Calculated properties

crystal  space group  case  theory  remark  binding energy of interstitial N to the vacancy (positive if they attract, without zero-point energy) [eV]  binding energy of interstitial N to the vacancy (positive if they attract, with zero-point energy from r2SCAN) [eV]
Ta2AlC  P63/mmc  N trapped at a vacancy of C, N next to 6 Ta  RPBE on rescaled r²SCAN geometries  not checked against measurements  1.00  1.01